r2SCAN gives orthorhombic La2Re3B7 (space group Pcca, no. 54) a states at the Fermi level per eV per atom of its element (La 5d) of 0.16, a states at the Fermi level per eV per atom of its element (La 4f) of 0.068, a states at the Fermi level per eV per atom of its element (Re 5d) of 0.56 and a states at the Fermi level per eV per atom of its element (B 2p) of 0.082.

r²SCAN+rVV10 gives C5H9N2NaO6 (space group P-1) an energy above hull of 273 meV/atom, a cohesive energy of 4.44 eV/atom and a density of 1.67 g/cm³.

r2SCAN gives hexagonal Ti3Rh2Sn3 (space group P-62m, no. 189) a log moment slope with log volume of 3.18 and a hydrostatic bulk modulus of 133 GPa.

r2SCAN gives monoclinic Cu2Au8Sn (space group C2/m, no. 12) a states at Fermi level with spin-orbit coupling of 0.27 per eV per atom.

r2SCAN gives orthorhombic WNi2RhPt2 (space group Pmc2_1, no. 26) a net magnetic moment of 0.07 μB per atom.

r²SCAN+rVV10 gives triclinic C8H14Cl2N10 (space group P-1, no. 2) a distance to the next valence band of 0.51 eV.

r2SCAN predicts that orthorhombic LaMg5Pd2 (space group Immm, no. 71) has a nearest neighbours (Mg–Pd) of 2.68 Å and a nearest neighbours (La–Pd) of 3.17 Å.

r2SCAN predicts that orthorhombic BaSr2Pd (space group Pnna, no. 52) has a quadrupole coupling size (Sr) of 26.5 MHz, a highest NQR line (Sr) of 4.40 MHz, a field gradient Vzz (Pd) of 1.93 ×10²¹ V/m², a field gradient's asymmetry (Pd) of 0.75, a quadrupole coupling size (Pd) of 30.8 MHz and a highest NQR line (Pd) of 8.51 MHz.

r2SCAN predicts that Ba5Re3O15(NO3) (space group P63cm) has a density of 6.06 g/cm³.

r2SCAN predicts that pyrite-type osmium diselenide has an interband ε2 (3 eV) of 16 and an interband ε2 (5 eV) of 14.

r2SCAN predicts that tetragonal PmDyV2O8 (space group I-4m2, no. 119) has a volume of 13.8 Å³ per atom.

r2SCAN gives tetragonal LiNb3Rh4Bi4 (space group I-42m, no. 121) an electrons per atom (filled shells, Bi 6p) of 3.5 and a band centre from the valence band top (filled shells, Bi 6p) of -3.18 eV.